Computed values

Task: estimate the PBEsol result for Ni$_2$Pt$_3$Ru (space group P3m1).
Answer: volume 13.5 Å³/atom

Q: What does r²SCAN give for Ga$_3$InSb$_4$ (space group Cm)?
A: The mean distance from the Ga site to its 4 nearest neighbours is 2.672 Å.